At the DFT (r2SCAN) level, Pt3Co3Ti2 (Pmmm) shows a maximum local moment m_max of 1.50 Bohr magnetons, a μ_0M_s of 0.29 T and an abs(P(EF)) of 84 %.